Simulation summary

elementary step cyclo[C(O)CHCH2CHCHCHCHCH]* → cyclo[C(O)CCH2CHCHCHCHCH]* + H* on the Rh(100) surface
functional: harmonic transition-state theory on optB88-vdW//rev-vdW-DF2
remark: the same calculation in rev-vdW-DF2 missed its lab check on barriers
lg(k_fwd/s⁻¹) at 200 °C: 3.0
lg(k_fwd/s⁻¹) at 300 °C: 4.8
lg(k_fwd/s⁻¹) at 400 °C: 6.1
lg(k_rev/s⁻¹) at 300 °C, site-normalised, unit coverages: 8.3

the reaction Ir(MeCp)(cod)* → Ir(cod)* + (MeCp)* on Ir(211) precovered with 7.7 NH per nm², 1.82 nm² cell, cod: 1,5-cyclooctadiene
functional: harmonic transition-state theory on r²SCAN+rVV10//rev-vdW-DF2
remark: the same calculation in rev-vdW-DF2 missed its lab check on clean surfaces' barriers; may be too fast, as any rise to the separated fragments isn't counted
lg(k_fwd/s⁻¹) at 200 °C: 7.2
lg(k_fwd/s⁻¹) at 300 °C: 7.6
lg(k_fwd/s⁻¹) at 400 °C: 7.9

AlH2Br(ads) → AlH2(ads) + Br(ads) on the W(110) surface
functional: harmonic transition-state theory on rev-vdW-DF2
remark: this method missed its lab check on barriers
lg(k_fwd/s⁻¹) at 200 °C: 8.9
lg(k_fwd/s⁻¹) at 300 °C: 9.6
lg(k_fwd/s⁻¹) at 400 °C: 10.1
lg(k_rev/s⁻¹) at 300 °C, site-normalised, unit coverages: 7.9
log10 of the probability of reaction per surface impingement from the gas at 300 °C: 0.0

formation of CH* and H* from CH2* on the Al/Ir-terminated IrAl(110) slab with Al(CH3) preadsorbed at a surface density of 5.9 nm⁻², A = 1.02 nm²
functional: harmonic transition-state theory on r²SCAN+rVV10//rev-vdW-DF2
remark: the same calculation in rev-vdW-DF2 missed its lab check on clean surfaces' barriers; the layer rearranges into a higher form than its reference, and a lower one may exist; may be too fast, as any rise to the separated fragments isn't counted
lg(k_fwd/s⁻¹) at 200 °C: 6.9
lg(k_fwd/s⁻¹) at 300 °C: 8.0
lg(k_fwd/s⁻¹) at 400 °C: 8.8

reaction chd* → cyclo[CH2CHCHCHCHCH]* + H* on Ru(0001) precovered with 1.3 cod per nm², 1.59 nm² cell, chd: 1,3-cyclohexadiene, cod: 1,5-cyclooctadiene
functional: harmonic transition-state theory on optB88-vdW//rev-vdW-DF2
remark: the same calculation in rev-vdW-DF2 missed its lab check on clean surfaces' barriers; an adsorbed state may be short-lived; may be too fast, as any rise to the separated fragments isn't counted
lg(k_fwd/s⁻¹) at 200 °C: 13.0
lg(k_fwd/s⁻¹) at 300 °C: 13.1
lg(k_fwd/s⁻¹) at 400 °C: 13.1

the reaction Mo(C6H6)(CO)3* + O* → Mo(cyclo[CCHCHCHCHCH])(CO)3* + OH* on Mo(110) precovered with 9.1 O per nm², 1.75 nm² cell
functional: harmonic transition-state theory on RPBE//rev-vdW-DF2
remark: the barrier may be far too high, as the path may not begin at the reactant's lowest pose; may be too fast, as any rise to the separated fragments isn't counted
log10 of the forward rate constant in s⁻¹ at 200 °C, per site at unit coverages: -19.5
log10 of the forward rate constant in s⁻¹ at 300 °C, per site at unit coverages: -13.7
log10 of the forward rate constant in s⁻¹ at 400 °C, per site at unit coverages: -9.6

the reaction CoCp(CO)2* → CoCp(CO)* + CO* on Si-terminated CoSi2(111) precovered with 6.1 Co per nm², 1.49 nm² cell
functional: harmonic transition-state theory on r²SCAN+rVV10//rev-vdW-DF2
remark: the same calculation in rev-vdW-DF2 missed its lab check on clean surfaces' barriers; may include the slab's own magnetism; an adsorbed state may be short-lived; it may split as it lands; may be too fast, as any rise to the separated fragments isn't counted
lg(k_fwd/s⁻¹) at 200 °C: 12.4
lg(k_fwd/s⁻¹) at 300 °C: 12.5
lg(k_fwd/s⁻¹) at 400 °C: 12.6

the reaction MoOCl4* → MoCl4* + O* on Si-terminated Mo3Si(110) precovered with 14.8 H per nm², 1.35 nm² cell
functional: harmonic transition-state theory on r²SCAN+rVV10//rev-vdW-DF2
remark: the same calculation in rev-vdW-DF2 missed its lab check on clean surfaces' barriers; the layer rearranges into a higher form than its reference, and a lower one may exist; it may split as it lands; the saddle has no imaginary mode on a rigid slab; the saddle is mainly another motion than the bond's breaking; may be too fast, as any rise to the separated fragments isn't counted
lg(k_fwd/s⁻¹) at 200 °C: 3.7
lg(k_fwd/s⁻¹) at 300 °C: 5.2
lg(k_fwd/s⁻¹) at 400 °C: 6.2

SiFN(CH3)2* → N(CH3)2* + SiF* on Si-terminated Mo5Si3(110)
functional: harmonic transition-state theory on rev-vdW-DF2
remark: this method missed its lab check on barriers
lg(k_fwd/s⁻¹) at 200 °C: 1.5
lg(k_fwd/s⁻¹) at 300 °C: 3.3
lg(k_fwd/s⁻¹) at 400 °C: 4.5
lg(k_rev/s⁻¹) at 300 °C, site-normalised, unit coverages: 2.3

dissociation of adsorbed SiH3OC(CH3)(CHC(CH3)(O)) into acac* and SiH3* on Pt(111), acac: acetylacetonate
functional: harmonic transition-state theory on RPBE//rev-vdW-DF2
remark: a lower, chelated state may have been missed; the path may rise further; it probably has a faster way to split; only an estimate, as no saddle converged; further bonds break past the saddle; the reactant is unbound in this method, so this means little
lg(k_fwd/s⁻¹) at 200 °C: 12.8
lg(k_fwd/s⁻¹) at 300 °C: 12.8
lg(k_fwd/s⁻¹) at 400 °C: 12.8

formation of Al(CH3)2* and Cl* from Al(CH3)2Cl* on the Al/Ni-terminated NiAl(110) slab with CO preadsorbed at a surface density of 8.5 nm⁻², A = 0.94 nm²
functional: harmonic transition-state theory on RPBE//rev-vdW-DF2
remark: the saddle has no imaginary mode on a rigid slab; may be too fast, as any rise to the separated fragments isn't counted; the reactant is unbound in this method, so this means little
lg(k_fwd/s⁻¹) at 200 °C: 10.1
lg(k_fwd/s⁻¹) at 300 °C: 10.6
lg(k_fwd/s⁻¹) at 400 °C: 11.0

the reaction HCl* → Cl* + H* on Al-terminated RuAl(100) precovered with 5.6 Cl per nm², 1.07 nm² cell
functional: harmonic transition-state theory on optB88-vdW//rev-vdW-DF2
remark: the same calculation in rev-vdW-DF2 missed its lab check on clean surfaces' barriers; an adsorbed state may be short-lived; the search may have missed a lower arrangement of the layer
lg(k_fwd/s⁻¹) at 200 °C: 9.2
lg(k_fwd/s⁻¹) at 300 °C: 9.9
lg(k_fwd/s⁻¹) at 400 °C: 10.4

reaction SiH3N(CH3)2* → N(CH3)2* + SiH3* on Si-terminated MnP-type RhSi(011) (axes b < a < c) precovered with 10.1 F per nm², A = 1.58 nm²
functional: harmonic transition-state theory on rev-vdW-DF2
remark: this method missed its lab check on clean surfaces' barriers; the surface itself rearranges; the layer rearranges into a lower form than its reference; it may split as it lands; the layer has a lower arrangement that the search missed; the barrier may be far too high, as the path may not begin at the reactant's lowest pose; counts from the reactant's rearranged layer; the top may be too high, as its layer is in a higher form than the reactant's; may include a further rebuilding of the surface; only an estimate, as no saddle converged; may be too fast, as any rise to the separated fragments isn't counted; further bonds break past the saddle
lg(k_fwd/s⁻¹) at 200 °C: 8.5
lg(k_fwd/s⁻¹) at 300 °C: 9.0
lg(k_fwd/s⁻¹) at 400 °C: 9.4

dissociation of adsorbed Ti(N(CH3)2)4 into Ti(N(CH3)2)3* plus N(CH3)2* on C54-structured TiSi2(111), Si-terminated, preloaded with 5.5 I per square nanometre, A = 1.82 nm²
functional: harmonic transition-state theory on rev-vdW-DF2
remark: this method missed its lab check on clean surfaces' barriers; the barrier may be too high, as the path starts above the reactants' lowest state; the layer rearranges into a higher form than its reference, and a lower one may exist; may be too fast, as any rise to the separated fragments isn't counted
lg(k_fwd/s⁻¹) at 200 °C: 4.9
lg(k_fwd/s⁻¹) at 300 °C: 5.8
lg(k_fwd/s⁻¹) at 400 °C: 6.4

the reaction SiCl4* → SiCl3* + Cl* on Si-terminated NiSi2(111) precovered with 3.5 CH3 per nm², 1.15 nm² cell
functional: harmonic transition-state theory on r²SCAN+rVV10//rev-vdW-DF2
remark: the same calculation in rev-vdW-DF2 missed its lab check on clean surfaces' barriers; the saddle is mainly another motion than the bond's breaking
lg(k_fwd/s⁻¹) at 200 °C: 0.6
lg(k_fwd/s⁻¹) at 300 °C: 2.6
lg(k_fwd/s⁻¹) at 400 °C: 4.1
lg(k_rev/s⁻¹) at 300 °C, site-normalised, unit coverages: -4.9
log₁₀ of the reaction probability per gas-surface collision at 300 °C, without blocking by the layer: -9.7

reaction AlH3(N(CH3)3)* → AlH3* + N(CH3)3* on Al-terminated Al3Ta(110) precovered with 7.2 Br per nm², A = 1.4 nm²
functional: harmonic transition-state theory on rev-vdW-DF2
remark: this method missed its lab check on clean surfaces' barriers; the surface itself rearranges; the layer has a lower arrangement that the search missed; may include a further rebuilding of the surface; the saddle is mainly another motion than the bond's breaking; may be too fast, as any rise to the separated fragments isn't counted
lg(k_fwd/s⁻¹) at 200 °C: 6.0
lg(k_fwd/s⁻¹) at 300 °C: 7.2
lg(k_fwd/s⁻¹) at 400 °C: 8.1

cyclo[C(CH3)CH2CH2CH2CH]* → cyclo[C(CH3)CH2CH2CHCH]* + H* step on ZrSi2(021) (Si termination, axes c < a < b)
functional: harmonic transition-state theory on rev-vdW-DF2
remark: this method missed its lab check on barriers
lg(k_fwd/s⁻¹) at 200 °C: 4.4
lg(k_fwd/s⁻¹) at 300 °C: 5.9
lg(k_fwd/s⁻¹) at 400 °C: 7.0
lg(k_rev/s⁻¹) at 300 °C, site-normalised, unit coverages: 2.8
log10 of the probability of reaction per surface impingement from the gas at 300 °C: -3.1

decomposition Al(CH3)2* → Al(CH3)* + CH3* on θ-CuAl2(101) with Al/Cu termination
functional: harmonic transition-state theory on optB88-vdW//rev-vdW-DF2
remark: the same calculation in rev-vdW-DF2 missed its lab check on barriers
lg(k_fwd/s⁻¹) at 200 °C: 5.5
lg(k_fwd/s⁻¹) at 300 °C: 6.6
lg(k_fwd/s⁻¹) at 400 °C: 7.3
lg(k_rev/s⁻¹) at 300 °C, site-normalised, unit coverages: 7.3

elementary step SiH3Cl(ads) → SiH3(ads) + Cl(ads) on CH2CHCH2-precovered (2.9 nm⁻²) δ-Ni2Si(100) with Ni termination, indexed in the b < a < c setting, A = 1.05 nm²
functional: harmonic transition-state theory on r²SCAN+rVV10//rev-vdW-DF2
remark: the same calculation in rev-vdW-DF2 missed its lab check on clean surfaces' barriers; the layer rearranges into a higher form than its reference, and a lower one may exist; the barrier may be too high, as the path starts above the reactants' lowest state; the barrier may be too low, as DFT didn't follow the whole path
lg(k_fwd/s⁻¹) at 200 °C: 3.6
lg(k_fwd/s⁻¹) at 300 °C: 5.1
lg(k_fwd/s⁻¹) at 400 °C: 6.2
lg(k_rev/s⁻¹) at 300 °C, site-normalised, unit coverages: 0.8

reaction IrCl(CO)3* → IrCl(CO)2* + CO* on Si-terminated IrSi(011) (axes b < a < c) precovered with 7.6 I per nm², A = 1.57 nm²
functional: harmonic transition-state theory on RPBE//rev-vdW-DF2
remark: no saddle was found on the path; may be too fast, as any rise to the separated fragments isn't counted; the reactant is unbound in this method, so this means little
lg(k_fwd/s⁻¹) at 200 °C: 7.7
lg(k_fwd/s⁻¹) at 300 °C: 9.1
lg(k_fwd/s⁻¹) at 400 °C: 10.1

decomposition of adsorbed NH2NH to adsorbed NH2 and adsorbed NH on the Ni(111) surface
functional: harmonic transition-state theory on optB88-vdW//rev-vdW-DF2
remark: the same calculation in rev-vdW-DF2 missed its lab check on barriers
lg(k_fwd/s⁻¹) at 200 °C: 7.9
lg(k_fwd/s⁻¹) at 300 °C: 8.9
lg(k_fwd/s⁻¹) at 400 °C: 9.6
lg(k_rev/s⁻¹) at 300 °C, site-normalised, unit coverages: -3.6

the reaction Zr(CH3CH(CH2)CH3)Cl3* → Zr(CH3C(CH2)CH3)Cl3* + H* on Al-terminated D023-ZrAl3(110)
functional: harmonic transition-state theory on RPBE//rev-vdW-DF2
remark: the barrier may be too low, as DFT didn't follow the whole path
lg(k_fwd/s⁻¹) at 200 °C: 9.0
lg(k_fwd/s⁻¹) at 300 °C: 9.7
lg(k_fwd/s⁻¹) at 400 °C: 10.3
lg(k_rev/s⁻¹) at 300 °C, site-normalised, unit coverages: 10.4

the reaction C2H5* → C2H4* + H* on Hf/N-terminated HfN(100)
functional: harmonic transition-state theory on r²SCAN+rVV10//rev-vdW-DF2
remark: the same calculation in rev-vdW-DF2 missed its lab check on barriers
lg(k_fwd/s⁻¹) at 200 °C: 1.3
lg(k_fwd/s⁻¹) at 300 °C: 3.4
lg(k_fwd/s⁻¹) at 400 °C: 4.9
lg(k_rev/s⁻¹) at 300 °C, site-normalised, unit coverages: 3.0

reaction Pt(CH3)3(Cp)* → Pt(CH2)(CH3)2(Cp)* + H* on Si-terminated PtSi(011) (axes b < a < c) precovered with 3.8 N(CH3)2 per nm², A = 1.58 nm²
functional: harmonic transition-state theory on r²SCAN+rVV10//rev-vdW-DF2
remark: the same calculation in rev-vdW-DF2 missed its lab check on clean surfaces' barriers; may be too fast, as any rise to the separated fragments isn't counted
lg(k_fwd/s⁻¹) at 200 °C: -1.9
lg(k_fwd/s⁻¹) at 300 °C: 0.5
lg(k_fwd/s⁻¹) at 400 °C: 2.3
log₁₀ of the reaction probability per gas-surface collision at 300 °C, without blocking by the layer: -12.8

decomposition of adsorbed CH3N(C)CH(O)CHN(C)CH3 to adsorbed CH3N(C)CHCHO and adsorbed CH3NC on the Co(0001) surface
functional: harmonic transition-state theory on optB88-vdW//rev-vdW-DF2
remark: the same calculation in rev-vdW-DF2 missed its lab check on barriers
lg(k_fwd/s⁻¹) at 200 °C: 11.1
lg(k_fwd/s⁻¹) at 300 °C: 11.7
lg(k_fwd/s⁻¹) at 400 °C: 12.2
lg(k_rev/s⁻¹) at 300 °C, site-normalised, unit coverages: 4.4

reaction Ni(dmap)2* → Ni(CH3N(CH3)CH2C(CH3)O)(dmap)* + H* on Al-terminated Ni2Al3(10-11), dmap: 1-dimethylamino-2-propoxide
functional: harmonic transition-state theory on optB88-vdW//rev-vdW-DF2
remark: the same calculation in rev-vdW-DF2 missed its lab check on barriers
lg(k_fwd/s⁻¹) at 200 °C: 0.7
lg(k_fwd/s⁻¹) at 300 °C: 3.0
lg(k_fwd/s⁻¹) at 400 °C: 4.6
log10 of the probability of reaction per surface impingement from the gas at 300 °C: 0.0

the reaction SiI3OCH(CH3)2* → SiI2OCH(CH3)2* + I* on Si/Ti-terminated Ti5Si3(0001)
functional: harmonic transition-state theory on RPBE//rev-vdW-DF2
remark: the program warned about an electronic state; an adsorbate has partly split; it probably has a faster way to split
lg(k_fwd/s⁻¹) at 200 °C: 11.6
lg(k_fwd/s⁻¹) at 300 °C: 11.8
lg(k_fwd/s⁻¹) at 400 °C: 11.9

reaction Hf(CH3)2Cp2* → Hf(CH3)Cp2* + CH3* on Si-terminated HfSi(210) (axes b < c < a)
functional: harmonic transition-state theory on RPBE//rev-vdW-DF2
remark: the barrier may be too low, as DFT didn't follow the whole path
lg(k_fwd/s⁻¹) at 200 °C: -3.3
lg(k_fwd/s⁻¹) at 300 °C: -0.7
lg(k_fwd/s⁻¹) at 400 °C: 1.2
lg(k_rev/s⁻¹) at 300 °C, site-normalised, unit coverages: 6.0
log10 of the probability of reaction per surface impingement from the gas at 300 °C: -19.6

reaction Ni(acac)* → Ni* + acac* on Ni/Si-terminated NiSi(010) (axes b < a < c), acac: acetylacetonate
functional: harmonic transition-state theory on RPBE//rev-vdW-DF2
remark: the surface itself rearranges; no saddle was found on the path
lg(k_fwd/s⁻¹) at 200 °C: 8.0
lg(k_fwd/s⁻¹) at 300 °C: 9.2
lg(k_fwd/s⁻¹) at 400 °C: 10.0
lg(k_rev/s⁻¹) at 300 °C, site-normalised, unit coverages: -2.3

dissociation of adsorbed SiI2N(CH3)2 to adsorbed N(CH3)2 and SiI2 on Sc/Si-terminated ScSi(010) (c < a < b setting)
functional: harmonic transition-state theory on r²SCAN+rVV10//rev-vdW-DF2
remark: the same calculation in rev-vdW-DF2 missed its lab check on barriers; a reactant or product has no intact minimum; further bonds break past the saddle
lg(k_fwd/s⁻¹) at 200 °C: 4.9
lg(k_fwd/s⁻¹) at 300 °C: 6.4
lg(k_fwd/s⁻¹) at 400 °C: 7.5